Calculated properties

Formula & System & Functional & Remark & Result \\
\hline
the aqueous oxidation of the Ge-Si bond of GeH(GeH3)(SiH3)-SiH3 (a cluster model of SiGe) by H2O2 & 3 further explicit waters, etchant at 1 mol/L, an alternative to the lowest path found, multistep oxidation & PBE0-D3(BJ)/SMD//B3LYP-D4 & this method missed its lab check; ωB97M-V's barriers for Ge and SiGe are far above those from measured etch rates & ΔG‡ at 25 °C (maximum rise in G from the reactants or any prior minimum) 117.2 kJ mol⁻¹ \\
Ge–Ge oxidation by H₂SO₅(aq) in the GeH(OH)₂-GeH₃ cluster model of Ge & 3 extra waters included explicitly, relative to the preassociated etchant at 1 M, multistep oxidation path & ωB97M-V/SMD//B3LYP-D4 & this method missed its lab check; B3LYP-D4 and ωB97M-V disagree, so the saddle may be misplaced; probably too high, as this functional overestimates saddles with a long O-O bond; ωB97M-V's barriers for Ge and SiGe are far above those from measured etch rates & ΔG‡ at 25 °C (maximum rise in G from the reactants or any prior minimum) 98.9 kJ mol⁻¹; log10 k (Eyring, per bond, k in s⁻¹, 25 °C, 1 M preassociated etchant) -4.5 \\
reaction of the OH⁻ anion with Si(OH)₃–OSi(OH)₂F (model compound for SiO₂) that cleaves the Si–O linkage in water & associative pathway, 3 additional explicit waters, etchant concentration 1 mol/L & PBE0-D3(BJ)/SMD//B3LYP-D4 & this method missed its lab check & ΔG‡ at 25 °C (maximum rise in G from the reactants or any prior minimum) 67.8 kJ mol⁻¹; log10(k_Eyring/s⁻¹) per bond at 25 °C with 1 mol/L etchant 0.9 \\
the aqueous cleavage of the Si-Si bond of Si(OH)F-Si on an edge of a ten-atom cage cut from silicon and capped with H, as on a (100) face (a cluster model of silicon) by HF2⁻ with NH4⁺ & 3 further explicit waters, etchant at 1 mol/L, its parts already together, associative path & PBE0-D3(BJ)/SMD//B3LYP-D4 & this method missed its lab check & ΔG‡ at 25 °C (maximum rise in G from the reactants or any prior minimum) 47.1 kJ mol⁻¹; log10 k (Eyring, per bond, k in s⁻¹, 25 °C, 1 M preassociated etchant) 4.5 \\
the aqueous cleavage of the Si-O bond of Si(OH)3-OSi(OH)2F (a cluster model of SiO2) by water & 3 further explicit waters, in pure water, associative path & ωB97M-V/SMD//B3LYP-D4 & this method missed its lab check & ΔG‡ at 25 °C (maximum rise in G from the reactants or any prior minimum) 76.0 kJ mol⁻¹; per-bond log10 TST rate (rate in s⁻¹) in water alone at T = 25 °C -0.5 \\
HF-mediated aqueous cleavage, with H₃O⁺, of the Si-Si bond of SiH₂-Si on a cage edge, in a ten-atom silicon cluster model capped with H mimicking a (100) face & 3 additional explicit water molecules, 1 M preassociated etchant, direct pathway without adduct formation & LC-ωPBE-D3(BJ)/SMD//B3LYP-D4 & this method missed its lab check & ΔG‡ at 25 °C (maximum rise in G from the reactants or any prior minimum) 144.7 kJ mol⁻¹; log10 k (Eyring, per bond, k in s⁻¹, 25 °C, 1 M preassociated etchant) -12.6 \\
the aqueous cleavage of the Si-O bond of SiH(CH3)2-OSiH3 (a cluster model of a silylated oxide or low-k film) by OH⁻ & 3 further explicit waters, etchant at 1 mol/L, associative path & DLPNO-CCSD(T)/CBS//B3LYP-D4 plus ωB97M-V/SMD solvation & this method missed its lab check & ΔG‡ at 25 °C (maximum rise in G from the reactants or any prior minimum) 61.3 kJ mol⁻¹; log10(k_Eyring/s⁻¹) per bond at 25 °C with 1 mol/L etchant 2.1 \\
aqueous cleavage of the Si-O bond of Si(OSi(OH)3)2(OH)-OSi(OH)3 (a cluster model of SiO2) by H3PO4 & associative pathway, 3 additional explicit waters, etchant concentration 1 mol/L & ωB97M-V/C-PCM//B3LYP-D4 & this method missed its lab check & ΔG‡ at 25 °C (maximum rise in G from the reactants or any prior minimum) 69.4 kJ mol⁻¹; log10(k_Eyring/s⁻¹) per bond at 25 °C with 1 mol/L etchant 0.6 \\
the aqueous cleavage of the Ge-O bond of Ge(GeH3)(OH)2-OGeH3 (a cluster model of germanium's native oxide) by HF2⁻ & 3 further explicit waters, etchant at 1 mol/L, associative path & PBE0-D3(BJ)/SMD//B3LYP-D4 & this method missed its lab check & ΔG‡ at 25 °C (maximum rise in G from the reactants or any prior minimum) 49.3 kJ mol⁻¹; log10(k_Eyring/s⁻¹) per bond at 25 °C with 1 mol/L etchant 4.2 \\
oxidation of the Si-Si bond in the silicon cluster model Si(SiH₃)₂(OH)-SiH₃ by H₂O₂ in aqueous solution & 4 additional explicit water molecules, 1 M etchant, stepwise oxidation & ωB97M-V/C-PCM//B3LYP-D4 & this method missed its lab check & ΔG‡ at 25 °C (maximum rise in G from the reactants or any prior minimum) 96.7 kJ mol⁻¹; log10(k_Eyring/s⁻¹) per bond at 25 °C with 1 mol/L etchant -4.2 \\
wet-etch scission of the Si-O bond in the silicon oxynitride cluster Si(NH₂)(OH)₂-OSiH₃ by 2 × HF & 3 additional explicit water molecules, 1 M preassociated etchant, alternative associative pathway, not the lowest path found & PBE0-D3(BJ)/SMD//B3LYP-D4 & this method missed its lab check & ΔG‡ at 25 °C (maximum rise in G from the reactants or any prior minimum) 48.1 kJ mol⁻¹ \\
Si–C bond breaking by OH⁻ ions in aqueous solution for SiF₃–C₂H₅, a cluster model of an unexposed or plasma-treated low-k dielectric film & associative pathway, 3 additional explicit waters, etchant concentration 1 mol/L & ωB97M-V/C-PCM//B3LYP-D4 & this method missed its lab check & ΔG‡ at 25 °C (maximum rise in G from the reactants or any prior minimum) 139.2 kJ mol⁻¹; log10(k_Eyring/s⁻¹) per bond at 25 °C with 1 mol/L etchant -11.6 \\
aqueous Sn–N bond cleavage by H₂O₂ (O–O bond intact) in the Sn(OH)₃-NHSn(OH)₃ cluster model of an oxidized tin nitride surface & with 3 more explicit water molecules and 1 mol dm⁻³ etchant, entering group attaches to the metal first, not the most favourable route found & LC-ωPBE-D3(BJ)/SMD//B3LYP-D4 & this method missed its lab check; rough, as a constrained structure stands in for a saddle; the metal has fewer neighbors than in many solids, so may react far more easily than its film; the metal may hold too few waters; ωB97M-V's barriers on metals are below measured ones; forms with a further bridge, which can be much lower, were left out & ΔG‡ at 25 °C (maximum rise in G from the reactants or any prior minimum) 69.5 kJ mol⁻¹ \\
hydrolytic Ti–N bond scission by H2O in aqueous solution (oxidised titanium nitride surface modelled as a TiF₃-NHTi(OH)₃ cluster) & pure-water hydrolysis, 3 explicit water molecules added & ωB97M-V/SMD//B3LYP-D4 & this method missed its lab check; the metal has fewer neighbors than in many solids, so may react far more easily than its film; the metal may hold too few waters; ωB97M-V's barriers on metals are below measured ones; forms with a further bridge, which can be much lower, were left out & ΔG‡ at 25 °C (maximum rise in G from the reactants or any prior minimum) 30.3 kJ mol⁻¹; per-bond log10 TST rate (rate in s⁻¹) in water alone at T = 25 °C 7.5 \\
the aqueous cleavage of the Al-N bond of AlF2(H2O)-NHAl(OH)2(H2O) (a cluster model of AlN) by water & 3 further explicit waters, in pure water, hydrolysis & ωB97M-V/SMD//B3LYP-D4 & this method missed its lab check; the metal has fewer neighbors than in many solids, so may react far more easily than its film; the metal may hold too few waters; ωB97M-V's barriers on metals are below measured ones; forms with a further bridge, which can be much lower, were left out & ΔG‡ at 25 °C (maximum rise in G from the reactants or any prior minimum) 62.0 kJ mol⁻¹; per-bond log10 TST rate (rate in s⁻¹) in water alone at T = 25 °C 1.9 \\
cleavage of the Si–Si bond in the Si cluster model SiH₂(SiH₃)-SiH₃ by aqueous F⁻ & associative pathway, 4 additional explicit waters, etchant concentration 1 mol/L & LC-ωPBE-D3(BJ)/SMD//B3LYP-D4 & this method missed its lab check & ΔG‡ at 25 °C (maximum rise in G from the reactants or any prior minimum) 122.0 kJ mol⁻¹; log10(k_Eyring/s⁻¹) per bond at 25 °C with 1 mol/L etchant -8.6 \\
the aqueous cleavage of the Si-N bond of SiF3-NHSiH3 (a cluster model of silicon nitride) by water & 6 further explicit waters, in pure water, an alternative to the lowest path found, associative path & ωB97M-V/SMD//B3LYP-D4 & this method missed its lab check; rough, as a constrained structure stands in for a saddle; ωB97M-V's Si-N barriers are far below those from measured etch rates & ΔG‡ at 25 °C (maximum rise in G from the reactants or any prior minimum) 26.7 kJ mol⁻¹ \\
wet-etch step in which aqueous F⁻ breaks the W-O bond of the WO₃ cluster model WO₂(OH)-OWO₂OH & plus 6 explicit H2O, etchant conc. 1 M, route beginning with attachment of the incoming group to the metal & PBE0-D3(BJ)/SMD//B3LYP-D4 & this method missed its lab check; the metal has fewer neighbors than in many solids, so may react far more easily than its film; the metal may hold too few waters; ωB97M-V's barriers on metals are below measured ones; forms with a further bridge, which can be much lower, were left out & ΔG‡ at 25 °C (maximum rise in G from the reactants or any prior minimum) 40.0 kJ mol⁻¹; log10(k_Eyring/s⁻¹) per bond at 25 °C with 1 mol/L etchant 5.8 \\
scission of the Si-O bond of Si(CH₂CH₂CF₃)(CH₃)₂-OSiH₃ by water in aqueous medium, with Si(CH₂CH₂CF₃)(CH₃)₂-OSiH₃ a cluster model of a silylated oxide or low-k film & in pure water, 3 extra waters treated explicitly, direct reaction without adduct formation, not the most favorable pathway found & r2SCAN-D4/SMD//B3LYP-D4 & this method missed its lab check & ΔG‡ at 25 °C (maximum rise in G from the reactants or any prior minimum) 134.6 kJ mol⁻¹ \\
aqueous-phase HF attack that cleaves the Ga–O bond of the Ga-silicate model cluster Ga(OH)₂(H₂O)-OSi(OH)₃ & plus 3 explicit H2O, etchant conc. 1 M, route beginning with attachment of the incoming group to the metal & LC-ωPBE-D3(BJ)/SMD//B3LYP-D4 & this method missed its lab check; the metal has fewer neighbors than in many solids, so may react far more easily than its film; the metal may hold too few waters; ωB97M-V's barriers on metals are below measured ones; forms with a further bridge, which can be much lower, were left out & ΔG‡ at 25 °C (maximum rise in G from the reactants or any prior minimum) 33.8 kJ mol⁻¹; log10(k_Eyring/s⁻¹) per bond at 25 °C with 1 mol/L etchant 6.9 \\
the aqueous cleavage of the Si-N bond of Si(OH)2F-NHSiH3 (a cluster model of silicon nitride) by HF with H3PO4 & 3 further explicit waters, etchant at 1 mol/L, its parts already together, an alternative to the lowest path found, associative path & ωB97M-V/C-PCM//B3LYP-D4 & this method missed its lab check; ωB97M-V's Si-N barriers are far below those from measured etch rates & ΔG‡ at 25 °C (maximum rise in G from the reactants or any prior minimum) 68.3 kJ mol⁻¹ \\
Ta–N bond breaking by HF₂⁻(aq) in the TaO(OH)₂-NHTaO(OH)₂ cluster model of an oxidized Ta nitride surface & plus 3 explicit H2O, etchant conc. 1 M, route beginning with attachment of the incoming group to the metal & ωB97M-V/SMD//B3LYP-D4 & this method missed its lab check; the metal has fewer neighbors than in many solids, so may react far more easily than its film; the metal may hold too few waters; ωB97M-V's barriers on metals are below measured ones; forms with a further bridge, which can be much lower, were left out & ΔG‡ at 25 °C (maximum rise in G from the reactants or any prior minimum) 45.9 kJ mol⁻¹; log10(k_Eyring/s⁻¹) per bond at 25 °C with 1 mol/L etchant 4.8 \\
Ge–Ge bond rupture on HF₂⁻ attack in aqueous medium (germanium represented by the cluster GeH₂(GeH₃)–GeH₃) & extra explicit H2O: 6, etchant: 1 mol/L, pathway: direct, no adduct & PBE0-D3(BJ)/SMD//B3LYP-D4 & this method missed its lab check; rough, as its top isn't a saddle; ωB97M-V's barriers for Ge and SiGe are far above those from measured etch rates & ΔG‡ at 25 °C (maximum rise in G from the reactants or any prior minimum) 155.9 kJ mol⁻¹; log10(k_Eyring/s⁻¹) per bond at 25 °C with 1 mol/L etchant -14.5 \\
Si–N bond cleavage in the silicon oxynitride cluster model Si(OSiH₃)(NH₂)₂-NHSiH₃ by H₃PO₄ together with H₃O⁺ in aqueous solution & explicit solvation by 3 extra waters, 1 molar etchant in preassociated form, associative channel & ωB97M-V/SMD//B3LYP-D4 & this method missed its lab check; probably overstates the barrier, as another protonated group would leave first; ωB97M-V's Si-N barriers are far below those from measured etch rates & ΔG‡ at 25 °C (maximum rise in G from the reactants or any prior minimum) 37.1 kJ mol⁻¹; log10 k (Eyring, per bond, k in s⁻¹, 25 °C, 1 M preassociated etchant) 6.3 \\